Simulation summary

HSE06-D3(BJ)//r²SCAN+rVV10 gives the etch step (*Si)SiF3 + Cl(g) → *Si• + SiClF3(g) (Cl• breaking the last Si-Si back bond; once the site has reacted with 2 F2) on Si(110) terminated with one F per outermost Si atom (1.25 nm² cell) (remark: this method missed its lab check on barriers; a barrierless path may exist; semilocal DFT tends to lower or remove radicals' barriers; without the halogen atom's spin-orbit coupling) a transition-state energy (relative to the separated reactants) of 0.38 eV.
r²SCAN on r²SCAN+rVV10 geometries gives the reaction B-N + H2S → B-SH + H-N of one molecule with one B-N bond in amorphous sp²-bonded BN (at one 1.42 Å bond picked as typical, with the attacked B bonded to 3 N, and the leaving N to 3 B at angles of 102° and 115° to the bond) (remark: barely checked against measurements; the glass is a bond-switching model; probably about 0.2 eV too low, to judge by coupled cluster on molecules; the attacked bond doesn't fully break) a transition-state energy (relative to the free gas and the empty glass) of 2.25 eV and an activation barrier (from the molecule's lowest state beside the bond) of 1.79 eV.
HSE06-D3(BJ)//r²SCAN+rVV10 predicts that the etch step (*N)2(*NH)Si(NH2) + HCl(g) → (*N)2(*NH)SiCl + NH3(g) (HCl replacing NH2) on a-Si3N4 surface model with 4.3 NH2 sites and 4.3 NH sites per nm² (at the Si that starts bonded to N at 1.71, N at 1.71, N at 1.81 and N at 1.85 Å, whose 1.71 Å bond breaks, 1.16 nm² cell) (remark: r2SCAN+rVV10 missed its lab check on barriers; a higher saddle may lie on the way; its edge-sharing tetrahedra may be unusually reactive; one patch of a glass that a learned potential made; one site of one small amorphous model; the saddle covers only a later part of the step; the surface is metastable, as it has a lower form) has a transition-state energy (relative to the separated reactants) of 0.45 eV.
r²SCAN on r²SCAN+rVV10 geometries gives the reaction Hf-N + HCl → Hf-Cl + H-N of one molecule with one Hf-N bond in amorphous phase of Hf2Si2O5N2 (lowest found in a search over such bonds) (remark: barely checked against measurements; a learned potential made the glass; probably about 0.2 eV too low, to judge by coupled cluster on molecules; the search is unsure in glasses with a metal; the molecule may have easier ways to react; the attacked bond doesn't fully break) a transition-state energy (relative to the free gas and the empty glass) of 1.05 eV.
HSE06-D3(BJ)//r²SCAN+rVV10 predicts that the reaction O-H* + Mn(EtCp)2 → O-Mn(EtCp)* + EtCpH (first ligand exchange) on hydroxylated α-Al2O3(0001), with 15.3 bridging OH per nm² (1.37 nm² cell) (remark: r2SCAN+rVV10 missed its lab check on barriers; crowded by its periodic images; the gas's spin state is unsure) has a transition-state energy (relative to the separated reactants) of -0.83 eV.
r²SCAN+rVV10 gives the reaction As-As + HF → As-F + H-As of one molecule with one As-As bond in amorphous phase of As2Se3 (mean over 3 typical bonds) (remark: barely checked against measurements; a learned potential made the glass; probably about 0.2 eV too low, to judge by coupled cluster on molecules; at some sites a higher saddle may lie on the way) a transition-state energy (relative to the free gas and the empty glass) of 1.46 eV and an activation barrier (from the molecule's lowest state beside the bond) of 1.73 eV.
PBE0-D3(BJ) on r²SCAN+rVV10 geometries predicts that the reaction La-O + NH3 → La-NH2 + H-O of one molecule with one La-O bond in amorphous phase of La2Si2O7 (at one 2.64 Å bond picked as typical, with the attacked La bonded to 8 O, and the leaving O to 1 Si and 3 La at angles of 94°, 98° and 113° to the bond) (remark: barely checked against measurements; a learned potential made the glass; other bonds change too; probably about 0.2 eV too low, to judge by coupled cluster on molecules; the search is unsure in glasses with a metal; the attacked bond doesn't fully break; a higher saddle may lie on the way) has a transition-state energy (relative to the free gas and the empty glass) of 1.63 eV and an activation barrier (from the molecule's lowest state beside the bond) of 1.54 eV.
rev-vdW-DF2 on r²SCAN+rVV10 geometries gives the reaction Si-O + H2 → Si-H + H-O of one molecule with one Si-O bond in amorphous phase of Si4O5N2 (at one 1.65 Å bond picked for a low transition state and for a low product, with the attacked Si bonded to 2 O and 2 N, and the leaving O to 2 Si at an angle of 91° to the bond) (remark: barely checked against measurements; a learned potential made the glass; other bonds change too; probably about 0.2 eV too low, to judge by coupled cluster on molecules) a transition-state energy (relative to the free gas and the empty glass) of 1.45 eV and an activation barrier (from the molecule's lowest state beside the bond) of 0.83 eV.
PBE0-D3(BJ) on r²SCAN+rVV10 geometries predicts that the reaction Si-CH3 + CH3OH → Si-OCH3 + CH4 of one molecule with one Si-CH3 bond in hydrogenated amorphous silicon carbide (SiC:H) with 42% H (modelled as Si40C44H60) (at one 1.86 Å bond picked as typical, with the attacked Si bonded to 4 C, and the leaving C to 3 H and 1 Si at angles of 107°, 113° and 114° to the bond) (remark: barely checked against measurements; the glass is a bond-switching model; probably about 0.2 eV too low, to judge by coupled cluster on molecules) has a transition-state energy (relative to the free gas and the empty glass) of 2.88 eV and an activation barrier (from the molecule's lowest state beside the bond) of 2.66 eV.
r²SCAN on r²SCAN+rVV10 geometries predicts that the reaction Ge-O + NH3 → Ge-NH2 + H-O of one molecule with one Ge-O bond in amorphous phase of GeO2 (at one 1.75 Å bond picked for a low transition state, with the attacked Ge bonded to 4 O, and the leaving O to 2 Ge at an angle of 160° to the bond) (remark: barely checked against measurements; a learned potential made the glass; probably about 0.2 eV too low, to judge by coupled cluster on molecules; the product is barely a minimum) has a transition-state energy (relative to the free gas and the empty glass) of -0.02 eV and an activation barrier (from the molecule's lowest state beside the bond) of 0.95 eV.
rev-vdW-DF2 on r²SCAN+rVV10 geometries gives the reaction Se-Se + H2 → Se-H + H-Se of one molecule with one Se-Se bond in amorphous phase of GeSe2 (at one 2.31 Å bond picked for a low transition state and for a low product, with the attacked Se bonded to 1 Se and 1 Ge, and the leaving Se to 1 Se and 1 Ge at an angle of 100° to the bond) (remark: barely checked against measurements; a learned potential made the glass; other bonds change too; probably about 0.2 eV too low, to judge by coupled cluster on molecules; the highest of 2 saddles; a higher saddle may lie on the way) a transition-state energy (relative to the free gas and the empty glass) of 0.85 eV and an activation barrier (from the molecule's lowest state beside the bond) of 0.96 eV.
r²SCAN on r²SCAN+rVV10 geometries predicts that the reaction P=O + H2 → P(H)-OH of one molecule with one P=O bond in Si32P4O74 model of phosphosilicate glass with one phosphorus atom per eight silicon atoms (at one 1.45 Å bond picked as typical, with the attacked P bonded to O at 1.45, O at 1.57, O at 1.58 and O at 1.58 Å, and the double bond's O to 1 P) (remark: barely checked against measurements; the glass is a bond-switching model; probably about 0.2 eV too low, to judge by coupled cluster on molecules) has a transition-state energy (relative to the free gas and the empty glass) of 2.22 eV and an activation barrier (from the molecule's lowest state beside the bond) of 2.24 eV.
r²SCAN+rVV10 predicts that the reaction Zn-O-H* + SiH(NMe2)3 → Zn-O-SiH(NMe2)2* + HNMe2 (next cycle's ligand exchange; following O-H* + ZnMe2 → O-ZnMe* + CH4 and then O-ZnMe* + H2O → O-Zn(OH)* + CH4; the grafted Zn is bonded to one O and one OH of the surface) on low-cristobalite SiO2(101) carrying 4.9 single (Q³) SiOH groups per 100 Å² (1.63 nm² cell) (remark: this method missed its lab check on barriers; a higher saddle may lie on the way; the barrier may be largely the molecule's release from another site; the reference surface relaxed to a lower form) has a transition-state energy (relative to the separated reactants) of -0.67 eV.
rev-vdW-DF2 on r²SCAN+rVV10 geometries predicts that the reaction Ge-S + HCl → Ge-Cl + H-S of one molecule with one Ge-S bond in amorphous GeS2 (mean over 3 typical bonds) (remark: barely checked against measurements; a learned potential made the glass; probably about 0.2 eV too low, to judge by coupled cluster on molecules; at some sites a higher saddle may lie on the way) has a transition-state energy (relative to the free gas and the empty glass) of 0.83 eV and an activation barrier (from the molecule's lowest state beside the bond) of 0.98 eV.
r²SCAN+rVV10 predicts that the reaction Si-N + HBr → Si-Br + H-N of one molecule with one Si-N bond in amorphous Si52N56H16 (a model of Si-rich SiN:H at 13 at.% H concentration) (at one 1.75 Å bond picked as typical, with the attacked Si bonded to 1 H and 3 N, and the leaving N to 3 Si at angles of 108° and 133° to the bond) (remark: barely checked against measurements; the glass is a bond-switching model; probably about 0.2 eV too low, to judge by coupled cluster on molecules; the highest of 2 saddles) has a transition-state energy (relative to the free gas and the empty glass) of 2.26 eV and an activation barrier (from the molecule's lowest state beside the bond) of 0.50 eV.
r²SCAN on r²SCAN+rVV10 geometries predicts that the reaction Si-O + NH3 → Si-NH2 + H-O of one molecule with one Si-O bond in amorphous phase of ZrSiO4 (lowest found in a search over such bonds) (remark: barely checked against measurements; a learned potential made the glass; probably about 0.2 eV too low, to judge by coupled cluster on molecules; the search is unsure in glasses with a metal; a higher saddle may lie on the way) has a transition-state energy (relative to the free gas and the empty glass) of 0.35 eV.
r²SCAN on r²SCAN+rVV10 geometries gives the reaction Si-Si + HCl → Si-Cl + H-Si of one molecule with one Si-Si bond in amorphous SiOₓ with x = 1.5 (modelled as Si44O66) (mean over 3 typical bonds) (remark: barely checked against measurements; the glass is a bond-switching model; probably about 0.2 eV too low, to judge by coupled cluster on molecules; many such bonds gave no path) a transition-state energy (relative to the free gas and the empty glass) of 1.92 eV and an activation barrier (from the molecule's lowest state beside the bond) of 1.55 eV.
rev-vdW-DF2 on r²SCAN+rVV10 geometries gives the reaction Si-C + H2S → Si-SH + H-C of one molecule with one Si-C bond in amorphous SiOCN with 11% H (modelled as Si40O40N18C10H14) (at one 1.98 Å bond picked for a low transition state and for a low product, with the attacked Si bonded to 2 O, 1 N and 1 C, and the leaving C to 2 H and 2 Si at angles of 97°, 109° and 140° to the bond) (remark: barely checked against measurements; the glass is a bond-switching model; probably about 0.2 eV too low, to judge by coupled cluster on molecules; includes a lasting rearrangement of the glass) a transition-state energy (relative to the free gas and the empty glass) of 1.32 eV.
r²SCAN+rVV10 predicts that the reaction O-H* + TiCp(NMe2)3 → O-Ti(NMe2)3* + CpH (first ligand exchange) on hydroxylated anatase TiO2(001) with 4.7 terminal OH/nm² (1.28 nm² cell) (remark: this method missed its lab check on barriers; a barrierless path may exist; a lower path may exist) has a transition-state energy (relative to the separated reactants) of 0.23 eV.
rev-vdW-DF2 on r²SCAN+rVV10 geometries predicts that the reaction Si-O + H2 → Si-H + H-O of one molecule with one Si-O bond in amorphous phase of Al2SiO5 (at one 1.62 Å bond picked as typical, with the attacked Si bonded to 5 O, and the leaving O to 1 Si and 2 Al at angles of 93° and 132° to the bond) (remark: barely checked against measurements; a learned potential made the glass; other bonds change too; probably about 0.2 eV too low, to judge by coupled cluster on molecules; the search is unsure in glasses with a metal; the attacked bond doesn't fully break) has a transition-state energy (relative to the free gas and the empty glass) of 2.86 eV and an activation barrier (from the molecule's lowest state beside the bond) of 2.52 eV.
rev-vdW-DF2 on r²SCAN+rVV10 geometries gives the reaction Si-O + HBr → Si-Br + H-O of one molecule with one Si-O bond in x = 1.75 composition of a-SiOₓ modeled by Si40O70 (at one 1.63 Å bond picked as typical, with the attacked Si bonded to 4 O, and the leaving O to 2 Si at an angle of 137° to the bond) (remark: barely checked against measurements; the glass is a bond-switching model; probably about 0.2 eV too low, to judge by coupled cluster on molecules) a transition-state energy (relative to the free gas and the empty glass) of 1.46 eV and an activation barrier (from the molecule's lowest state beside the bond) of 1.52 eV.
PBE0-D3(BJ) on r²SCAN+rVV10 geometries predicts that the reaction Ge-Ge + CH3OH → Ge-OCH3 + H-Ge of one molecule with one Ge-Ge bond in amorphous phase of GeSe (mean over 3 typical bonds) (remark: barely checked against measurements; a learned potential made the glass; probably about 0.2 eV too low, to judge by coupled cluster on molecules; many such bonds gave no path; at some sites the attacked bond doesn't fully break; at some sites it includes a lasting rearrangement of the glass) has a transition-state energy (relative to the free gas and the empty glass) of 2.18 eV.
PBE0-D3(BJ) on r²SCAN+rVV10 geometries gives the reaction Hf-O + H2 → Hf-H + H-O of one molecule with one Hf-O bond in amorphous phase of HfAl2O5 (at one 1.93 Å bond picked for a low transition state, with the attacked Hf bonded to 7 O, and the leaving O to 2 Hf at an angle of 150° to the bond) (remark: barely checked against measurements; a learned potential made the glass; probably about 0.2 eV too low, to judge by coupled cluster on molecules; the search is unsure in glasses with a metal; the attacked bond doesn't fully break) a transition-state energy (relative to the free gas and the empty glass) of 1.28 eV and an activation barrier (from the molecule's lowest state beside the bond) of 0.78 eV.
rev-vdW-DF2 on r²SCAN+rVV10 geometries gives the reaction Zr-O + H2S → Zr-SH + H-O of one molecule with one Zr-O bond in amorphous ZrO2 (lowest found in a search over such bonds) (remark: barely checked against measurements; a learned potential made the glass; probably about 0.2 eV too low, to judge by coupled cluster on molecules; the search is unsure in glasses with a metal; the molecule may have easier ways to react; the attacked bond doesn't fully break) a transition-state energy (relative to the free gas and the empty glass) of 1.06 eV.
PBE0-D3(BJ) on r²SCAN+rVV10 geometries gives the reaction B-O + HBr → B-Br + H-O of one molecule with one B-O bond in Si28B6P4O75 model of BPSG with three B and two P for every 14 Si (at one 1.36 Å bond picked as typical, with the attacked B bonded to 3 O, and the leaving O to 1 B and 1 Si at an angle of 137° to the bond) (remark: barely checked against measurements; the glass is a bond-switching model; probably about 0.2 eV too low, to judge by coupled cluster on molecules; the attacked bond doesn't fully break) a transition-state energy (relative to the free gas and the empty glass) of 1.24 eV and an activation barrier (from the molecule's lowest state beside the bond) of 1.09 eV.
r²SCAN on r²SCAN+rVV10 geometries gives the reaction Zr-O + NH3 → Zr-NH2 + H-O of one molecule with one Zr-O bond in amorphous phase of Zr2Al2O7 (lowest found in a search over such bonds) (remark: barely checked against measurements; a learned potential made the glass; probably about 0.2 eV too low, to judge by coupled cluster on molecules; the search is unsure in glasses with a metal; the attacked bond doesn't fully break) a transition-state energy (relative to the free gas and the empty glass) of 1.37 eV.
r²SCAN on r²SCAN+rVV10 geometries predicts that the reaction Si-O + NH3 → Si-NH2 + H-O of one molecule with one Si-O bond in amorphous phase of Y2Si2O7 (at one 1.61 Å bond picked for a low transition state, with the attacked Si bonded to 4 O, and the leaving O to 1 Si and 2 Y at angles of 120° and 130° to the bond) (remark: barely checked against measurements; a learned potential made the glass; other bonds change too; probably about 0.2 eV too low, to judge by coupled cluster on molecules; the search is unsure in glasses with a metal; the attacked bond doesn't fully break; a higher saddle may lie on the way) has a transition-state energy (relative to the free gas and the empty glass) of 0.98 eV.
r²SCAN+rVV10 predicts that the etch step (*Ge)2GeBr2 + Br(g) → (*Ge)GeBr3 + *Ge• (Br• breaking the Ge-Ge back bond; once the site has reacted with 1 Br2) on germanium (100)-(2×1) with a single bromine on each dimer atom (1.28 nm² cell) (remark: this method missed its lab check on barriers; includes the strain of a crowded layer; its electronic state is in doubt; one ligand starts as a bridge to another atom; other bonds change too; semilocal DFT tends to lower or remove radicals' barriers; without the halogen atom's spin-orbit coupling) has a transition-state energy (relative to the separated reactants) of -0.15 eV.
r²SCAN+rVV10 predicts that the reaction Si-H + CH3OH → Si-OCH3 + H2 of one molecule with one Si-H bond in hydrogenated amorphous silicon, with 10% H (modelled as H12Si108) (lowest found in a search over such bonds) (remark: barely checked against measurements; a learned potential made the glass; some cells of the glass have a lower form; probably about 0.2 eV too low, to judge by coupled cluster on molecules) has a transition-state energy (relative to the free gas and the empty glass) of 1.17 eV.